Simulation summary

formula & symmetry & system & functional & remark & result \\
\hline
Ti$_{2}$NbSb & - & thin film exposing the (110) face, about 10 Å thick (on the ordered crystal's own axes), with P for the outermost Sb & GGA-PBEsol & - & mean distance to the closest neighbouring atom 2.700 Å; thickness between the outermost atoms 7.194 Å; distance from a substituent to the closest unsubstituted atom of the slab 2.717 Å \\
InGaPSb & Cm, No. 8 & (010) face, 10.6 Å film & r2SCAN meta-GGA & - & mean distance to the closest neighbouring atom 2.482 Å; slab thickness between the outermost nuclei 9.607 Å; shortest interatomic distance 2.323 Å \\
Ag5Se4 & I4/m & (101) surface, 11.8 Å film & GGA-PBEsol & - & mean distance to the closest neighbouring atom 2.561 Å; slab thickness between the outermost nuclei 8.943 Å; shortest interatomic distance 2.514 Å \\
CaFeCoC$_{2}$ & I$\bar{4}$m2, No. 119 & (100) face, 10.2 Å film & r2SCAN meta-GGA & - & mean distance to the closest neighbouring atom 2.041 Å; slab thickness between the outermost nuclei 8.642 Å; shortest interatomic distance 1.802 Å \\
FeIr$_{2}$Rh & I$\bar{4}$m2, No. 119 & (100) face, 5.6 Å film & r2SCAN meta-GGA & - & mean distance to the closest neighbouring atom 2.603 Å; slab thickness between the outermost nuclei 3.745 Å; shortest interatomic distance 2.561 Å \\
TlGaSe2 & I4/mcm & (100) surface, 15.9 Å film & r2SCAN meta-GGA & - & mean distance to the closest neighbouring atom 2.633 Å; slab thickness between the outermost nuclei 14.74 Å; shortest interatomic distance 2.411 Å \\
Ti$_{5}$Ru$_{3}$ & - & thin film exposing the (110) face, about 9 Å thick, with Mn for the outermost Ru & GGA-PBEsol & - & mean distance to the closest neighbouring atom 2.460 Å; thickness between the outermost atoms 6.330 Å; distance from a substituent to the closest unsubstituted atom of the slab 2.414 Å \\
Ru4Ni & Immm & (110) surface, 8.6 Å film & r2SCAN meta-GGA & - & mean distance to the closest neighbouring atom 2.552 Å; slab thickness between the outermost nuclei 6.373 Å; shortest interatomic distance 2.540 Å \\
Mg$_{2}$CuInS$_{4}$ & I$\bar{4}$2m, No. 121 & (100) face, 14.0 Å film & HSE06 hybrid DFT & - & mean distance to the closest neighbouring atom 2.394 Å; slab thickness between the outermost nuclei 14.06 Å; shortest interatomic distance 2.133 Å \\
InGaS$_{2}$Se & Cm, No. 8 & (010) face, 7.6 Å film & HSE06 hybrid DFT & - & mean distance to the closest neighbouring atom 2.298 Å; slab thickness between the outermost nuclei 7.822 Å; shortest interatomic distance 2.196 Å \\
Hf3MnIr2 & P4/mmm & (110) surface, 6.9 Å film & r2SCAN meta-GGA & - & mean distance to the closest neighbouring atom 2.735 Å; slab thickness between the outermost nuclei 4.889 Å; shortest interatomic distance 2.654 Å \\
LaAuSn & P6$_{3}$mc, No. 186 & (11$\bar{2}$0) face, 7.1 Å film & GGA-PBEsol & - & mean distance to the closest neighbouring atom 2.924 Å; slab thickness between the outermost nuclei 5.153 Å; shortest interatomic distance 2.771 Å \\
LaPt & - & (110) film, about 13 Å thick, with Sc for the outermost La & GGA-PBEsol & - & mean distance to the closest neighbouring atom 2.765 Å; thickness between the outermost atoms 10.33 Å; distance from a substituent to the closest unsubstituted atom of the slab 2.603 Å \\
rock salt cerium monoantimonide & - & (001) face, 15.7 Å film & GGA-PBEsol & doubtful & mean distance to the closest neighbouring atom 3.100 Å; slab thickness between the outermost nuclei 12.71 Å; shortest interatomic distance 3.053 Å \\
Co$_{2}$PtNi$_{2}$Al$_{5}$ & - & thin film exposing the (101) face, about 8 Å thick (on the ordered crystal's own axes), with Cu for the outermost Al & GGA-PBEsol & - & mean distance to the closest neighbouring atom 2.436 Å; thickness between the outermost atoms 7.736 Å; distance from a substituent to the closest unsubstituted atom of the slab 2.441 Å \\
ScZr$_{8}$ & - & thin film exposing the (001) face, about 9 Å thick, with Hf for the outermost Sc & GGA-PBEsol & - & mean distance to the closest neighbouring atom 3.038 Å; thickness between the outermost atoms 6.505 Å; distance from a substituent to the closest unsubstituted atom of the slab 3.023 Å \\